Q: What does DFT (PBEsol) give for Ta5WMo4 [P4/mmm]?
A: The theoretical bandgap energy is 0.00 eV.

Task: estimate the DFT (r2SCAN) result for the (010) Ga$_{2}$AlB$_{2}$As$_{5}$ surface [Cm] (3.7 Å film).
Answer: electron affinity χ 3.93 eV

Task: estimate the DFT (r2SCAN) result for a neutral Ca vacancy (V$_{\mathrm{Ca}}$) in monocalcium gallate (CaGa$_{2}$O$_{4}$) [Fd-3m] (28-atom cell, from the pure elements).
Answer: defect formation enthalpy ΔH$_{f}$ 9.13 eV

Task: estimate the DFT (PBEsol) result for the (001) CaPtGe surface [P2$_{1}$3] (9.6 Å film).
Answer: DOS near E$_{F}$ (about ±0.2 eV) 0.546 states/eV per atom

Task: estimate the DFT (r2SCAN) result for Te substituting for As in chalcopyrite ZnGeAs2 [I-42d] (1 in 16).
Answer: length of lattice vector a 5.725 Å, c-axis lattice parameter 11.30 Å, ⟨d$_{NN}$⟩ (dopant site, 4-fold coordination) 2.678 Å and relative change in volume per atom 2.755 %

Q: What does DFT (r2SCAN) give for the (001) InTeS surface [P2$_{1}$/c] (13.2 Å film)?
A: The ionization potential is 5.56 eV.

Q: What does rev-vdW-DF2 give for Ta substituting for Ti (site 1 of 5) in TiAl [P3m1] (1 in 20)?
A: The DOS near E$_{F}$ (about ±0.4 eV) is 0.888 states/eV per atom.

Q: What does HSEsol give for the (001) surface of Sr2Bi3 [Pnna] (9.9 Å film) (remark: doubtful: it includes the strain energy of another functional's geometry)?
A: The surface energy per unit area is 0.68 J/m^2.

Q: What does DFT (PBEsol) give for a Zn substitutional on Ta (Zn$_{\mathrm{Ta}}$) in double perovskite strontium aluminum tantalate [Fm-3m] (1 in 4)?
A: The length of lattice vector a is 7.769 Å, the ⟨d$_{NN}$⟩ (dopant site, 6-fold coordination) is 2.020 Å and the relative change in volume per atom is 0.003 %.

Q: What does hybrid DFT (HSE06) give for the (110) Cs$_{2}$GeBr$_{6}$ surface [Fm-3m] (3.8 Å film)?
A: The ionization potential is 7.02 eV.

Q: What does DFT (r2SCAN) give for a C substitutional on N (C$_{\mathrm{N}}$) (site 4 of 6) in Sc$_{2}$In$_{3}$AlN$_{6}$ [Pmm2] (1 in 12)?
A: The length of lattice vector a is 3.188 Å, the unit-cell parameter b is 4.539 Å, the c-axis lattice parameter is 9.664 Å, the ⟨d$_{NN}$⟩ (dopant site, 6-fold coordination) is 2.284 Å and the relative change in volume per atom is 0.959 %.

Q: What does DFT (r2SCAN) give for a Mn substitutional on Sc (Mn$_{\mathrm{Sc}}$) in YSc$_{2}$Pt$_{9}$ [P4/mmm] (1 in 4)?
A: The ΔE$_{sub}$ is 2.66 eV.